{"formula": "PtPdSi2", "sg": "P21/m, #11", "xc": "PBE", "⟨d⟩ from the Pt site to its 10 NNs [angstrom]": 2.686}